DFT results

compound; space group; system; theory; remark; ΔE_f relative to the most stable Cl site (Rh-rich limit set by E_f = 0 for a native defect) [eV]; ΔE_f relative to the most stable Cl site (Si-rich limit set by E_f = 0 for a native defect) [eV]; formation energy relative to the most stable Cl site, at the midpoint of the chemical potential range [eV]
RhSi; Pnma; one extra Cl atom, having taken the site of one Si, which it pushed off; DFT (PBEsol); "not checked against measurements; may not be converged with the cell's size; may depend on the cell's size"; 4.29; 2.99; 2.78